crystal, theory, internuclear separation of the reacting Zn–Cl bond in the first reactant [angstrom], Mayer bond index for the Zn-Cl bond that reacts in the first reactant, "q(Zn) (Hirshfeld, reactant 1) [e]", reacting H-N bond distance in reactant 2 [angstrom], H–N Mayer bond order in the second reactant (reacting bond)
the gas-phase protolysis ZnCl2 + (CH3)3CNH2 → Zn((CH3)3CNH)Cl + HCl, ωB97X-D3(BJ), 2.08, 1.10, 0.56, 1.02, 0.99